Computed values

## tetragonal Na₃VO₄ (space group I4̄2m), +2.4% biaxial strain in the (001) plane
DFT (PBE) results
strain energy: 2.588 meV per atom
average in-plane stress (tensile positive): 1.087 GPa

## rhombohedral Sb₂Se₂Te (space group R3̄m), +3% biaxial strain in the (0001) plane
PET-OMAD-S+D3(BJ) (machine-learned potential) results
strain energy: 8.015 meV per atom
average in-plane stress (tensile positive): 1.463 GPa